{"formula": "B for Si in plane 3 (site 2, with 4 Si as neighbours) at a contact of amorphous Ti0.50Si0.50 on Si, sample 26", "xc": "PET-MAD (a learned potential, unrelaxed)", "energy of segregation from the bulk [eV]": -0.458}
{"formula": "arsenic dopant replacing silicon at site 1 of atomic plane 4 (coordinated by 4 Si) at the interface between silicon and amorphous Ti0.50Si0.50, wide sample 7", "xc": "PET-MAD (a learned potential, unrelaxed)", "energy of segregation from the bulk [eV]": -0.0946}